At the HSE06 on r2SCAN+rVV10 geometries level, Lu-doped wurtzite AlN with Lu on 16.7% of cation sites ((0001) film at -2% biaxial strain, one quasi-random Al40Lu8N48 cell, uniform polarization reversal through the layered hexagonal structure) (remark: not checked against measurements) shows a polarisation switching barrier of 537.9 meV per formula unit.